Computed values

Within DD-r2SCAN, As_Ga in gallium phosphide (GaP) (μ_tot(q = 0) = 0 μB, μ_tot(q = -1) = 1 μB) (remark: other motions may carry the capture; the carrier changes its orbital on the way; from an extrapolated curve; such barriers missed their lab check, and real ones can be far lower) is found to have a Marcus capture barrier (hole capture at charge -1) of 1.15 eV.

Within DD-r2SCAN, P_O in monoclinic gallium oxide (on O bonded to 4 Ga at 2.01 Å on average, magnetization 0 μB per cell at charge +5 and 1 μB per cell at charge +4) (remark: it has rearranged away from the named sites; the same atoms are lower as another defect; one charge is never the lowest (negative U); an unsure charge correction; the carrier changes its orbital on the way; the host also self-traps holes; from an extrapolated curve; such barriers missed their lab check, and real ones can be far lower) is found to have a Marcus capture barrier (hole capture at charge +4) of 0.17 eV.

The (V_Si + Sn_Si) complex in α-quartz silica in P3₂21 (μ_tot(q = -2) = 0 μB, μ_tot(q = -3) = 1 μB) was studied in r²SCAN (remark: the same atoms are lower as another defect; a lower electronic state was found; it has rearranged away from the named sites; one charge is never the lowest (negative U); an unsure charge correction; other motions may carry the capture; one vibration describes it poorly; from an extrapolated curve; such barriers missed their lab check, and real ones can be far lower), where its Marcus capture barrier (hole capture at charge -3) equals 0.34 eV.

Within DD-r2SCAN, Ti on Hf's site in HfZrO4 in Pc (net spin 0 μB at charge 0 and 1 μB at charge -1) (remark: such barriers missed their lab check, and real ones can be far lower) is found to have a Marcus capture barrier (electron capture at charge 0) of 0.33 eV.

Cu_Y in cubic yttrium oxide in Ia3̄ (Y sublattice position coordinated by 6 O atoms, mean separation 2.28 Å, total spin magnetization 2 μB (charge state 0), 1 μB (charge state -1), metastable state of the -1 defect) was studied in HSE (remark: such barriers missed their lab check, and real ones can be far lower), where its Marcus capture barrier (electron capture at charge 0) equals 1.88 eV.

Zn on Al's site next to interstitial H in wurtzite AlN in P63mc (net spin 0 μB at charge 0 and 1 μB at charge -1, in a metastable form at charge 0) was studied in r²SCAN (remark: one charge is never the lowest (negative U); other motions may carry the capture; one vibration describes it poorly; from an extrapolated curve; such barriers missed their lab check, and real ones can be far lower), where its Marcus capture barrier (hole capture at charge -1) equals 0.00 eV.

Within HSE, S on C's site next to interstitial C in 4H-SiC in P63mc (on the hexagonal site of C, net spin 0 μB at charge 0 and 1 μB at charge -1) (remark: it has rearranged away from the named sites; from an extrapolated curve; such barriers missed their lab check, and real ones can be far lower) is found to have a Marcus capture barrier (electron capture at charge 0) of 0.07 eV.

Within HSE, the (Nᵢ + As_Si) complex in silicon (Si) (μ_tot(q = +2) = 0 μB, μ_tot(q = +1) = 1 μB) (remark: one charge is never the lowest (negative U); the pair isn't bound at some charges; other motions may carry the capture; such barriers missed their lab check, and real ones can be far lower) is found to have a Marcus capture barrier (electron capture at charge +2) of 1.25 eV.